First-principles data

HSE gives ordered In₀.₅Ga₀.₅P₀.₇₅Sb₀.₂₅ (space group R3m) (remark: doubtful) a calculated band gap Eg of 0.29 eV.
HSE predicts that Ag₂CuCoBa₄N₂ (space group I4/mmm) has a calculated band gap Eg of 0.00 eV.
HSE06+D3(BJ) predicts that Bi₃SbSe₂Te₄ (space group R3m) (uniaxial [1-100] strain of +1.5%, laterally clamped) has a calculated band gap Eg of 0.63 eV.
r2SCANh predicts that VTlCs₂Se₄ (space group I-42m) (uniaxial [110] strain of -2.25%, laterally clamped) has a calculated band gap Eg of 2.49 eV.
GW (G₀W₀@r2SCAN) gives SnMgO₃ (space group C2/m) a calculated band gap Eg of 4.40 eV. In the lab, SnMgO3 (phase not stated) shows an optical gap of 3.38 eV (film, direct allowed, spray-deposited from 1:1 Mg:Sn solution, annealed at 500 C, Tauc plot).
HISS gives Na2TaNbO6 (space group Imm2) a calculated band gap Eg of 4.35 eV.
HSE gives ordered Sc₀.₅In₀.₅N (space group Pmma) a calculated band gap Eg of 1.98 eV.
HSE gives AgLaK₂I₆ (space group P-3m1) a calculated band gap Eg of 3.58 eV.
HSE gives Na₃KCs₂F₆ (space group C2) a calculated band gap Eg of 7.54 eV.
HSE gives Ga₃La₂Ca (space group P4/mmm) (-1.2% [001] uniaxial strain) a calculated band gap Eg of 0.00 eV.
GGA-PBEsol gives ZnCuAuAg (space group Pmmm) (at the lattice parameters of RhAuCuZn) a calculated band gap Eg of 0.00 eV.
AM05 gives GaCuMg₄ (space group I422) a calculated band gap Eg of 0.00 eV.
MS2 gives YO₂ (space group C2/m) a calculated band gap Eg of 4.40 eV.
HSEsol gives AuPdCa₂P₂ (space group Amm2) a calculated band gap Eg of 0.00 eV.
r2SCAN50 gives ordered Zn₀.₂₅Cd₀.₇₅S₀.₅Te₀.₅ (space group Cm) a calculated band gap Eg of 3.74 eV.
HSE predicts that Al₂Hg (space group Fm-3m) (at the lattice parameters of AuAl₂) has a calculated band gap Eg of 0.00 eV.
r²SCAN gives FeB-type TiSi ((100) in-plane biaxial strain of -0.8%) a calculated band gap Eg of 0.00 eV. Measurements on unstrained TiSi (Pnma) find a band gap of 0 eV (metallic, no gap).
r²SCAN gives Lu₂C₃N₆ (space group C2/m) (at the lattice parameters of Y₂C₃N₆) a calculated band gap Eg of 2.81 eV.
HSE gives TlPSSe₂ (space group Immm) a calculated band gap Eg of 2.14 eV.
HISS+SOC gives NbBSe (space group R-3m) a calculated band gap Eg of 0.00 eV.
HISS gives HfNbCAl (space group P63mc) a calculated band gap Eg of 0.00 eV.
HSE predicts that TaScCa₂O₆ (space group Fm-3m) has a calculated band gap Eg of 4.76 eV.
N12 predicts that In₃MgBa₂ (space group Cm) (under 2 GPa) has a calculated band gap Eg of 0.00 eV.
HSE gives InAuNiPd (space group Pmmm) ((001) in-plane biaxial strain of -3%, no out-of-plane cell relaxation) a calculated band gap Eg of 0.00 eV.